Calculated properties

VPd₂Au₆ (C2/m) by DFT-r2SCAN -> formation energy -0.13 eV per atom
Tl₂UV₂S₆ (C2/m) by DFT-r2SCAN -> formation energy -1.22 eV per atom